Computed values

[r2SCAN+rVV10] COS(ads) on bare cubic-phase TaN(100), distorted, coverage 0.65 × 10¹⁴ cm⁻², molecular state (remark: the thin slab distorts; the surface is metastable, as it has a lower form; a bond of the surface opens): Q_Bader(adsorbate), net = -1.01 e, adsorbate-induced work function change = 0.62 eV
[rev-vdW-DF2] MoO2(acac)2 adsorbed on Mo(110) precovered with 24.0 B per nm², 1.75 nm² cell, acac: acetylacetonate (remark: a ligand has nearly left the adsorbed molecule; the search may have missed a lower arrangement of the layer): adsorbate net charge from Bader charge analysis = -0.65 e, change in work function due to adsorption = -1.24 eV, upper end of the adsorbate's harmonic vibrational spectrum = 3119 cm^-1
[r2SCAN+rVV10] hexafluorobutadiene adsorbed on amorphous SiO2 with 4.1 Si-CH3 per nm², coverage 0.69 × 10¹⁴ cm⁻², molecular state (remark: one small patch, and a learned potential made the glass; at best metastable, as a reacted form is lower in r2SCAN+rVV10): Q_Bader(adsorbate), net = -0.05 e, change in vacuum level on adsorption = 0.06 eV
[r2SCAN+rVV10] Br₂ adsorbate on a hydroxylated TiO₂(001) anatase surface with a terminal OH coverage of 4.7 per nm², coverage 0.78 × 10¹⁴ cm⁻², molecular state (remark: the real surface's reconstruction is left out): Q_Bader(adsorbate), net = -0.06 e, change in vacuum level on adsorption = 0.22 eV
[rev-vdW-DF2] NH2 adsorbed on Ru(0001) precovered with 2.0 tmm per nm², 1.02 nm² cell, tmm: trimethylenemethane: adsorbate net charge from Bader charge analysis = -0.35 e, change in work function due to adsorption = -0.27 eV, upper end of the adsorbate's harmonic vibrational spectrum = 3403 cm^-1
[r2SCAN+rVV10] MgCp2 adsorbed on β-Si3N4(0001) with 6.0 F and 6.0 NH per nm², coverage 0.67 × 10¹⁴ cm⁻², molecular state: Q_Bader(adsorbate), net = 0.04 e, change in vacuum level on adsorption = -0.17 eV
[rev-vdW-DF2] TiHCl3 adsorbed on Al-terminated γ-TiAl(110): adsorbate net charge from Bader charge analysis = -1.74 e, adsorbate-induced work function change, one adsorbate per 1.37 nm² = 0.39 eV, upper end of the adsorbate's harmonic vibrational spectrum = 1333 cm^-1
[rev-vdW-DF2] HCl adsorbed on the Cl-precovered Si-terminated C54-TiSi₂(111) surface (10.3 Cl/nm²), slab cell with a surface area of 1.36 nm² (remark: the surface itself rearranges; the layer rearranges into a lower form than its reference; an adsorbed state may be short-lived; the layer has a lower arrangement that the search missed; may include a further rebuilding of the surface): adsorbate net charge from Bader charge analysis = -0.02 e, change in work function due to adsorption = 0.18 eV, upper end of the adsorbate's harmonic vibrational spectrum = 2689 cm^-1
[r2SCAN+rVV10] NH on clean W(110), coverage 0.88 × 10¹⁴ cm⁻², molecular state: Q_Bader(adsorbate), net = -1.02 e, adsorbate-induced work function change = -0.30 eV, absolute Hirshfeld spin moment of the adsorbate = 0.00 μ_B
[rev-vdW-DF2] Cu(hfac) adsorbed on Cu(111), hfac: hexafluoroacetylacetonate: adsorbate net charge from Bader charge analysis = -0.32 e, adsorbate-induced work function change, one adsorbate per 1.41 nm² = 0.28 eV, upper end of the adsorbate's harmonic vibrational spectrum = 3157 cm^-1
[r2SCAN+rVV10] Si(100)-(2×1) with one H on each dimer atom and adsorbed WCl₅, coverage 0.85 × 10¹⁴ cm⁻², molecular state: Q_Bader(adsorbate), net = -0.19 e, change in vacuum level on adsorption = 0.64 eV, absolute Hirshfeld spin moment of the adsorbate = 0.99 μ_B
[rev-vdW-DF2] CHCHCHCC* on Ni/Si-terminated NiSi(111) with Si* preadsorbed at 13.0 nm⁻², slab cell with a surface area of 1.16 nm²: adsorbate net charge from Bader charge analysis = -2.99 e, change in work function due to adsorption = -0.14 eV, upper end of the adsorbate's harmonic vibrational spectrum = 3065 cm^-1
[rev-vdW-DF2] adsorbed SiClN(CH₃)₂ on the Si-terminated (011) facet of PtSi (axes chosen so that b < a < c): adsorbate net charge from Bader charge analysis = 0.04 e, adsorbate-induced work function change, one adsorbate per 1.58 nm² = -0.69 eV, upper end of the adsorbate's harmonic vibrational spectrum = 3037 cm^-1
[rev-vdW-DF2] Rh(cyclo[C(CH2)CHCHCHCH])(chd) adsorbed on Rh(111), chd: 1,3-cyclohexadiene: adsorbate net charge from Bader charge analysis = -0.09 e, adsorbate-induced work function change, one adsorbate per 1.57 nm² = -1.20 eV, upper end of the adsorbate's harmonic vibrational spectrum = 3086 cm^-1
[rev-vdW-DF2] adsorbed PH on Pt(111): adsorbate net charge from Bader charge analysis = 0.50 e, adsorbate-induced work function change, one adsorbate per 1.29 nm² = -0.37 eV, upper end of the adsorbate's harmonic vibrational spectrum = 2283 cm^-1
[rev-vdW-DF2] cyclo[CCHCHCHCH]/Al₃Ti(110) adsorption system (Al-terminated surface): adsorbate net charge from Bader charge analysis = -1.49 e, adsorbate-induced work function change, one adsorbate per 1.4 nm² = 0.02 eV, upper end of the adsorbate's harmonic vibrational spectrum = 3127 cm^-1
[r2SCAN+rVV10] atomic Cl adsorbed on hydroxylated bixbyite In2O3(111), with 3.4 bridging OH per nm², coverage 0.56 per nm² (remark: a self-trapped state could be lower; the gap nearly closes, so it's sensitive to the cell and method): Q_Bader(adsorbate), net = -0.70 e, change in vacuum level on adsorption = 0.26 eV, absolute Hirshfeld spin moment of the adsorbate = 0.00 μ_B
[rev-vdW-DF2] SiN(C(CH₃)(NCH(CH₃)₂))(CH(CH₃)₂) on the Co/Si-terminated CoSi(100) surface: adsorbate net charge from Bader charge analysis = 0.02 e, adsorbate-induced work function change, one adsorbate per 1.56 nm² = -1.14 eV, upper end of the adsorbate's harmonic vibrational spectrum = 3155 cm^-1
[r2SCAN+rVV10] SiH(NMe2)3 adsorbed on bare Cu2O(111), coverage 0.81 × 10¹⁴ cm⁻², molecular state (remark: at best metastable, as a reacted form is lower in r2SCAN+rVV10): Q_Bader(adsorbate), net = 0.13 e, change in vacuum level on adsorption = -1.39 eV
[rev-vdW-DF2] CH3CH2CHC adsorbed on Ir(211): adsorbate net charge from Bader charge analysis = -0.31 e, adsorbate-induced work function change, one adsorbate per 1.09 nm² = -0.58 eV, upper end of the adsorbate's harmonic vibrational spectrum = 3022 cm^-1
[r2SCAN+rVV10] HNMe2 adsorbed on bare β-Ga2O3(010), coverage 0.73 × 10¹⁴ cm⁻², molecular state (remark: the surface is metastable, as it has a lower form): Q_Bader(adsorbate), net = 0.17 e, change in vacuum level on adsorption = -0.86 eV
[r2SCAN+rVV10] Si₂Cl₆/TiN(100), clean surface, coverage 0.86 × 10¹⁴ cm⁻², molecular state (remark: partly dissociated, with a bond stretched by over 18%): Q_Bader(adsorbate), net = -1.15 e, adsorbate-induced work function change = 1.95 eV
[r2SCAN+rVV10] butanal adsorbed on Co(0001), with a full layer of H in fcc hollows, coverage 1.19 × 10¹⁴ cm⁻², molecular state (remark: at best metastable, as a reacted form is lower in r2SCAN+rVV10): Q_Bader(adsorbate), net = -0.03 e, adsorbate-induced work function change = -0.26 eV, absolute Hirshfeld spin moment of the adsorbate = 0.00 μ_B
[r2SCAN+rVV10] atomic S adsorbed on fluorinated monoclinic HfO2(-111), with 18.3 F per nm², adsorbate loading of 0.76 per nm² (remark: the surface is metastable, as it has a lower form; a bond of the surface opens): Q_Bader(adsorbate), net = -0.02 e, change in vacuum level on adsorption = -0.64 eV, absolute Hirshfeld spin moment of the adsorbate = 0.00 μ_B